First-principles data

According to r2SCAN with HSE06 band edges, F on O's site in YAlTeO6 (space group P-31c) (in the growth that favours it most) (remark: further charges may be stable) has an E_f(q = +1, EF = E_VBM) of -1.90 eV, an E_f(q = 0, EF = E_VBM) of 1.94 eV and an E_f(q = -1, EF = E_VBM) of 5.64 eV.
According to HSE, the V_Ho defect in Ho₃PrS₆ (space group P2₁/m, No. 11) (site 2e at 0.44 0.25 0.33) (remark: 4f levels left out) has a transition level ε(−1/−3) measured from the VBM of 1.10 eV and a transition level ε(−1/−3) measured down from the CBM of 0.69 eV.
At the r²SCAN level, In₅AgLa (100) (space group P4/mmm, No. 123) (LaAgIn₂-terminated, with 3 In beneath and, on the other side, terminated by 3 In, with LaAgIn₂ beneath) shows a surface energy averaged over both terminations of 0.67 J/m² and a tensile surface stress averaged over both faces and all in-plane directions of 1.5 N/m.
At the r2SCAN with HSE06 band edges level, the Zr_Y defect in Y₄BaSi₅O₁₇ (space group P2₁/m, No. 11) (site 4f at 0.35 0.66 0.02, in the growth that favours it most) shows an E_f(q = +1, EF = E_VBM) of -3.87 eV, an E_f(q = 0, EF = E_VBM) of 1.43 eV and an E_f(q = -1, EF = E_VBM) of 7.86 eV.